{"compound": "the gas-phase abstraction GeH4 + H → GeH3 + H2", "method": "transition-state theory with Eckart tunneling on CCSD(T)//ωB97X-D3(BJ)", "remark": "this method's rates of abstraction were about tenfold off measurements; its basis overbinds saddles with such heavy atoms, so the barrier is probably too low", "log₁₀ of the rate coefficient in cm³ molecule⁻¹ s⁻¹ at 100 °C in the high-pressure limit": -11.4, "log₁₀ of the rate coefficient in cm³ molecule⁻¹ s⁻¹ at 200 °C in the high-pressure limit": -11.0, "log₁₀ of the rate coefficient in cm³ molecule⁻¹ s⁻¹ at 300 °C in the high-pressure limit": -10.7, "log₁₀ of the rate coefficient in cm³ molecule⁻¹ s⁻¹ at 400 °C in the high-pressure limit": -10.5}
{"compound": "silicon (Si)", "system": "Au interstitial migration, path: the lowest for long-range travel, charge +1", "method": "r²SCAN", "remark": "this method missed its lab check", "lowest principal component of the activation elastic dipole tensor, transition state minus the orientation average of the ground state (positive if the crystal expands) [eV]": -3.1, "middle principal value of the elastic dipole difference between the transition state and the orientational average of the ground state, positive for expansion [eV]": -1.9, "ΔP_max, largest principal elastic dipole of the transition state after subtracting the orientation-averaged ground-state dipole (positive for dilatation of the crystal) [eV]": -1.9}
{"compound": "tungsten disilicide (WSi2)", "space_group": "I4/mmm", "system": "(211) facet, outer planes as cut: W/Si/Si/W at depths of 0.0/0.5/0.9/1.4 Å, axes: 3.2 × 3.2 × 7.9 Å", "method": "r2SCAN+rVV10//rev-vdW-DF2", "remark": "not checked against measurements", "electron work function [eV]": 3.85, "experiment": "WSi2 (I4/mmm): work function 4.7 eV (300 K)"}
{"compound": "α-cristobalite SiO2(101) with 4.9 single Si-OH groups per nm²", "system": "reaction O-Sn(NMe2)3* + NH3 → O-Sn(NH2)(NMe2)2* + HNMe2 (co-reactant's ligand exchange; following O-H* + Sn(NMe2)4 → O-Sn(NMe2)3* + HNMe2; the grafted Sn is bonded to one O of the surface), slab model with a 1.63 nm² lateral cell", "method": "ωB97M-V//r2SCAN+rVV10", "remark": "r2SCAN+rVV10 missed its lab check on barriers", "surface reaction barrier from the adsorbed reactant, E_act [eV]": 0.52, "transition state energy with respect to the isolated reactants [eV]": -0.16, "reverse activation energy from the adsorbed products [eV]": 0.69, "overall energy barrier including desorption (largest rise from any state to a later one) [eV]": 0.87}
{"compound": "nickel monosilicide (NiSi)", "space_group": "Pnma", "system": "unsupported 0.84-nm-thick nanosheet with (001) faces, made, 12 atomic planes, both surfaces ending in Si 0.59 Å above the adjacent Ni plane as cut, ordered O overlayer adsorbed on the upper surface at a coverage of 5.9 atoms nm⁻²", "method": "r²SCAN", "remark": "this method missed its lab check on elements' work functions", "average work function of the top and bottom surfaces [eV]": 4.94}
{"compound": "aqueous cleavage of the Si-N bond of SiF3-N(SiH3)2 (a cluster model of silicon nitride) by water (helped by NH4⁺)", "system": "explicit solvation by 3 further H2O, 1 mol dm⁻³ etchant, associative mechanism as an alternative to the lowest route found", "method": "ωB97M-V/SMD//B3LYP-D4", "remark": "this method missed its lab check; ωB97M-V's Si-N barriers are far below those from measured etch rates", "Gibbs free energy barrier at 25 °C (largest rise from the reactants or any preceding minimum) [kJ/mol]": 40.1}
{"compound": "a single O adatom on graphene", "method": "r2SCAN+rVV10", "nearest C neighbor distance at the minimum-energy binding site [Å]": 1.45, "adatom z coordinate at its ground-state site, with the clean surface's topmost atom at z = 0 [Å]": 1.65, "net Bader charge at the lowest-energy adsorption site [e]": -0.87, "size of the adatom's Hirshfeld spin moment at its lowest-energy binding site [μB]": 0.00}
{"compound": "product complex of the gas-phase protolysis CoCp(CO)2 + HI → CoI(CO)2 + CpH", "system": "spin-zero state", "method": "r2SCAN-D4//ωB97X-D3(BJ)", "remark": "not checked against measurements", "ΔH(298 K) relative to separated reactants [kJ/mol]": -27.4}
{"compound": "N + Hf system (two neutral atoms in free space)", "system": "lowest-energy state found, classical scattering from the repulsive branch, Hf incident on N at rest, as a function of laboratory energy", "method": "scalar-relativistic r2SCAN", "remark": "not checked against measurements", "cross-section for nuclear stopping at an energy of 1374 eV [eV Å²]": 486, "cross-section for nuclear stopping at an energy of 4123 eV [eV Å²]": 909, "cross-section for nuclear stopping at an energy of 13743 eV [eV Å²]": 1560, "cross-section for nuclear stopping at an energy of 41229 eV [eV Å²]": 2240}
{"compound": "wurtzite-phase Al0.67Sc0.33N (0001) layer between two grounded Hf-terminated HfN (111) contacts", "system": "monodomain film with 8 cation planes and abrupt contacts, minority cation ordered in zigzag chains, mismatch taken up by straining the rocksalt HfN, contact at the tail end of P", "method": "r2SCAN+rVV10", "remark": "not checked against measurements", "interfacial Al–Hf contact density (Al in the film, Hf in the electrode) [per nm²]": 21.7, "minimum Al(film)–Hf(electrode) interatomic distance d_min [Å]": 3.21, "interatomic distance averaged over Al(film)···Hf(electrode) contacts [Å]": 3.23}
{"compound": "θ-copper dialuminide", "space_group": "I4/mcm", "system": "J ∥ [001] on (110), single crystal, Fuchs-Sondheimer-type diffuse surfaces with p = 0", "method": "r2SCAN + a Boltzmann size-effect model", "remark": "not checked against measurements; its bulk resistivity comes from a calculation that missed its lab check", "resistivity at 295 K for a film thickness of 5 nm [μΩ cm]": 10.6, "resistivity at 295 K for a film thickness of 10 nm [μΩ cm]": 8.34, "resistivity at 295 K for a film thickness of 20 nm [μΩ cm]": 6.90}
{"compound": "a-SiCN:H with 21 at.% H (modeled as Si46N32C26H28)", "system": "reaction Si-H + H2O → Si-OH + H2 of one molecule with one Si-H bond, for cleavage of one typical Si–H bond of length 1.49 Å, Si center bound to 1 H, 1 N and 2 C, departing H bound to 1 Si", "method": "r2SCAN+rVV10", "remark": "this method missed its lab check on reaction energies; the glass is a bond-switching model; other bonds change too; this glass's gap and easiest reactions may be those of defects", "E(reacted glass) + E(gas-phase by-product) − E(pristine glass) − E(gas-phase reactant) [eV]": -0.95}
{"compound": "reaction cyclo[C(C)CCC(CC)CHCH]* → cyclo[C(C)CCC(C)CHCH]* + C* on Ru(10-15)", "method": "harmonic transition-state theory on rev-vdW-DF2", "remark": "this method missed its lab check on barriers", "log10 of the rate constant of the forward reaction in s⁻¹ at 200 °C": -3.6, "log10 of the rate constant of the forward reaction in s⁻¹ at 300 °C": -0.7, "log10 of the rate constant of the forward reaction in s⁻¹ at 400 °C": 1.4, "log10 of the reverse rate coefficient in s⁻¹ per surface site at 300 °C, for unit coverages of the reacting species": -0.6}
{"compound": "Tl + Bi system (two neutral atoms in free space)", "system": "lowest-lying state found, unrestricted orbitals", "method": "scalar-relativistic ωB97M-V", "remark": "unlike r2SCAN's", "net number of unpaired electrons at 0.45 Å": 2, "net number of unpaired electrons at 2.2 Å": 0.00}
{"compound": "the Σ33 (225)[1-10] symmetric tilt grain boundary in bcc Mo", "method": "r²SCAN", "min. Mo-Mo interatomic distance, d_min [Å]": 2.46}
{"compound": "a-In–Ga–Zn–O with cation ratio In:Ga:Zn = 1:1:2", "system": "In atom (bonded to 6 O; 2.71 Å from the defect) at interstitial H (charge +1; as a hydroxyl; nearest metals Zn at 2.2 Å, Zn at 2.5 Å, Zn at 2.5 Å, In at 2.7 Å and Zn at 3.1 Å)", "method": "HSE06 on r2SCAN geometries", "remark": "such values missed their lab check, which had only other elements; a learned potential made the glass", "C_Q(¹¹⁵In) [MHz]": -324}